DFT results

formula  space group  theory  volume [Å³/atom]
Al3B4O12Sr  R32, No. 155  r2SCAN  9.4